| Compound | Case | Method | Remark | Result |
|---|---|---|---|---|
| Ge(100)-(2×1), with one H on each dimer atom | reaction Ge-H* + InMe3 → Ge-InMe2* + CH4 (ligand exchange on a hydrogen-ended surface), 1.28 nm² cell | r2SCAN+rVV10 | not checked against measurements | reactant adsorption energy (negative if bound) -0.56 eV; energy of reaction between isolated reactants and isolated products -1.49 eV; reaction energy excluding product desorption (separated reactants to adsorbed products) -1.66 eV; energy of desorption of the gaseous product 0.16 eV |
| amorphous SiO₂ surface with 4.1 OH nm⁻² | etch step (*O)2Si(OH)2 + H2O(g) → (*O)Si(OH)3 + *OH (H2O breaking the Si-O back bond), at a site where one Si atom starts bonded to O at 1.60, O at 1.63, O at 1.64, O at 1.64 Å, 1.45 nm² cell | rev-vdW-DF2//r2SCAN+rVV10 | not checked against measurements; one patch of a glass that a learned potential made; one site of one small amorphous model; the surface is metastable, as it has a lower form | reactant adsorption energy before reaction (negative means binding) -0.53 eV |
| H-terminated Si₀.₅Ge₀.₅(100)-(2×1) with one H per dimer atom | reaction Si-H* + ZnEt2 → Si-ZnEt* + C2H6 (ligand exchange on a hydrogen-ended surface), 1.22 nm² cell | HSE06-D3(BJ)//r2SCAN+rVV10 | not checked against measurements; one random arrangement of the alloy | reactant adsorption energy (negative if bound) -0.66 eV; energy of reaction between isolated reactants and isolated products -1.26 eV; reaction energy excluding product desorption (separated reactants to adsorbed products) -1.53 eV; energy of desorption of the gaseous product 0.27 eV |
| α-AlF₃(011̄2), six-coordinated site | ligand transfer F* + BCl3 → Cl* + BFCl2, which hands Cl to a top Al atom (originally bonded to 6 F; already with 2 Cl in place of as many F), 1.92 nm² cell | HSE06-D3(BJ)//r2SCAN+rVV10 | not checked against measurements | reactant adsorption energy before reaction (negative means binding) -1.03 eV; E(adsorbed products) − E(separated reactants) 1.53 eV |
| β-phase Si₃N₄(0001) at coverages of 6.0 NH₂ nm⁻² and 6.0 NH nm⁻² | reaction N-H* + SiH2I2 → N-SiHI2* + H2 (first ligand exchange), 1.50 nm² cell | r2SCAN+rVV10 | not checked against measurements | E_ads before reaction (negative = bound) -0.68 eV; E(separated products) − E(separated reactants) -1.05 eV; energy change on going from infinitely separated reactants to surface-bound products, before any desorb -1.11 eV; volatile by-product desorption energy 0.06 eV |
| hydroxylated α-Al2O3(0001), with 15.3 bridging OH per nm² | reaction O-H* + Si2H6 → O-SiH3* + SiH4 (first ligand exchange), 1.37 nm² cell | RPBE//r2SCAN+rVV10 | not checked against measurements | reactant adsorption energy (negative if bound) 0.24 eV; energy of reaction between isolated reactants and isolated products 1.13 eV; energy of reaction from isolated reactants to isolated products, at the best site identified -0.50 eV; reaction energy excluding product desorption (separated reactants to adsorbed products) 1.25 eV; energy of desorption of the gaseous product -0.12 eV |
| stepped Cl-covered Si(001)-(2×1) with SB steps of the rebonded type | reaction SiH4(g) + Cl* → SiH3* + HCl(g) (exchange with a surface group; the two bonds swap partners) at a surface Si atom that is rebonded to a step, 4.73 nm² cell | rev-vdW-DF2//r2SCAN+rVV10 | not checked against measurements | reactant adsorption energy (negative if bound) -0.23 eV; energy of reaction between isolated reactants and isolated products 0.57 eV; reaction energy excluding product desorption (separated reactants to adsorbed products) 0.54 eV; energy of desorption of the gaseous product 0.03 eV |
| bare a-HfO₂ | ligand transfer O* + SOCl2 → O-SOCl* + Cl*, which hands Cl to a top Hf atom (originally bonded to 5 O), 1.19 nm² cell | ωB97M-V//r2SCAN+rVV10 | not checked against measurements; one patch of a glass that a learned potential made | reactant adsorption energy before reaction (negative means binding) -0.94 eV; reaction energy relative to the separated reactants -3.86 eV |
| clean mixed-dimer InP(001)-(2×4) surface | reaction SiH4(g) → SiH3* + H* (dissociative adsorption; SiH3 goes to the P atom and H to the In atom) at the two atoms of one dimer (bare In and bare P), 2.77 nm² cell | r2SCAN+rVV10 | not checked against measurements | reactant adsorption energy (negative if bound) -0.22 eV; reaction energy from separated reactants to product -0.72 eV |
| otherwise H-covered 4H-SiC(112̄0) | reaction PH3(g) → PH2* + H* (dissociative adsorption; PH2 goes to the Si atom and H to the C atom) at two bonded surface atoms (bare Si and bare C), 1.07 nm² cell | HSE06-D3(BJ)//r2SCAN+rVV10 | not checked against measurements | reactant adsorption energy (negative if bound) -1.08 eV; reaction energy from separated reactants to product -3.26 eV |
| GaN(112̄0) surface without adsorbates | reaction In(CH3)3(g) → In(CH3)2* + CH3* (dissociative adsorption; In(CH3)2 goes to the N atom and CH3 to the Ga atom) at two bonded surface atoms (bare Ga and bare N), 1.14 nm² cell | ωB97M-V//r2SCAN+rVV10 | not checked against measurements | reactant adsorption energy (negative if bound) -1.98 eV; reaction energy from separated reactants to product -2.21 eV |
| HfF₄ in the amorphous phase | ligand transfer F* + AlCl(CH3)2 → Cl* + AlF(CH3)2, which hands Cl to a top Hf atom (originally bonded to 6 F), 1.39 nm² cell | rev-vdW-DF2//r2SCAN+rVV10 | not checked against measurements; a ligand has nearly transferred in the adsorbed state; one site of one small amorphous model | reactant adsorption energy before reaction (negative means binding) -1.55 eV |